MgZnO₂ (R3̄m) (uniaxial strain ∥ [112̄0]: -1%) was studied in PBEsol, where its unit-cell edge length c equals 29.41 Å, its density equals 5.317 g/cm³, its mean nearest-neighbour (NN) spacing equals 2.104 Å, its smallest first-neighbour distance of zinc equals 2.124 Å, its longest center-to-vertex distance in the Zn coordination polyhedron equals 2.154 Å and its mean transverse normal strain equals 0.265 %.
In experiments on unstrained ZnSe (F-43m), the band gap is 2.7 eV (bulk). zinc-blende ZnSe (ε_biax = +1% in the (001) plane) was studied in GW (G₀W₀@PBEsol), where its theoretical direct band gap equals 1.965 eV.
LaAuAl3 (I4mm) was studied in PET-OMat-S (machine-learned potential), where its E_f equals -0.67 eV/atom.
TaNb₃CN₃ (Pmm2) (+1% uniaxial deformation along [001], cell otherwise fixed) was studied in PBEsol, where its DOS near E_F (about ±0.2 eV) equals 0.379 states/eV per atom, its strain energy E_s equals 1.823 meV atom⁻¹ and its applied uniaxial stress (σ > 0 for tension) equals 5.479 GPa.
Ba2TiSnO6 (P4/mmm) was studied in PBEsol, where its E_f equals -2.74 eV/atom.
Heusler Rh₂CuSn (ε_biax = +3.6% in the (001) plane) was studied in PBEsol, where its lowest ω_opt(Γ) (< 0 if imaginary) equals 141.1 cm^-1.
MoAg (Cmmm) was studied in PBEsol, where its unit cell dimension a equals 3.346 Å, its b lattice parameter equals 4.062 Å, its unit-cell edge length c equals 4.639 Å, its density equals 10.74 g/cm³ and its mean nearest-neighbour (NN) spacing equals 2.631 Å.
ZrTeO₄ (Cmmm) was studied in PBEsol, where its lowest ω_opt(Γ) (< 0 if imaginary) equals -239.9 cm^-1.
Within PBE, InAlO₃ (R3c) (ε_biax = -2% in the (0001) plane) is found to have a theoretical E_gap of 2.44 eV.
Within PBE, MgZnW₂O₈ (P2) (uniaxial strain ∥ [001]: +1.2%) is found to have a theoretical direct band gap of 3.167 eV.
Within PBEsol, Sc₅AlIn₂N₈ (P2) (ε_biax = -2.25% in the (001) plane) is found to have a longest center-to-vertex distance in the In coordination polyhedron of 2.387 Å and a strain along the (001) plane normal of 1.078 %.
Within rSCAN, Zr₃CN₂ (C2/m) is found to have a DOS near E_F (about ±0.4 eV) of 0.263 states/eV per atom.
Within PBE+D3(BJ), In₂AlP₃ (P3m1) is found to have a V/N of 23.8 Å³ per atom.
Within PBE, Al₆PAs₃Sb₂ (P3m1) (under an applied pressure of 4 GPa) is found to have an electron effective mass m* of 0.17 mₑ.
AuAg₂In₂ (Aea2) was studied in PBE, where its DOS near E_F (about ±0.2 eV) equals 0.407 states/eV per atom.
Within PBEsol, Sr₂ScTaO₆ (Amm2) is found to have a theoretical E_gap of 1.38 eV.
Mn₂CoPd (P4/mmm) was studied in TPSS, where its E_f equals -0.11 eV/atom.
Within MACE-MPA-0 (machine-learned potential), Ga8P3NAs4 (R3m) (remark: without LO-TO splitting) is found to have a highest optical phonon frequency at Γ of 370 cm^-1.
Within HSE06, Ge2BiSb3Se8 (Pm) is found to have a theoretical E_gap of 0.00 eV.
V₃MoO₆ (R3) (ε_biax = +2.4% in the (0001) plane) was studied in r2SCAN, where its strain along the (0001) plane normal equals -2.957 %.
Li₂NbVF₆ (R3) (under +2.25% shear between [0001] and [112̄0]) was studied in LDA (remark: doubtful), where its electron effective mass m* equals 2.23 mₑ.
FeCo₂Pt (Cm) was studied in PBE, where its DOS near E_F (about ±0.4 eV) equals 1.099 states/eV per atom, its spin polarisation near the Fermi level equals -57.10 % and its largest atomic spin magnetic moment equals 2.812 Bohr magnetons.
Pd3AgCu2Sn2 (Pm) was studied in MACE-MPA-0 (machine-learned potential), where its bulk modulus B equals 104 GPa.
PtGe₂Se₃ (Immm) was studied in SevenNet-l3i5 (machine-learned potential), where its V/N equals 21.2 Å³ per atom.